Simulation summary

crystal & space group & method & electron effective mass [m₀] \\
\hline
CsPd$_{2}$O$_{3}$ & R$\bar{3}$m & revTPSS & 3.94 \\